Calculated properties

Crystal  Space group  Functional  Remark  Formation energy [eV/atom]
TaWSi4  C2/m  PBEsol  -  -0.48
Ga3AlAs4  Cm  PBE  doubtful: it includes the strain energy of another functional's geometry  -0.36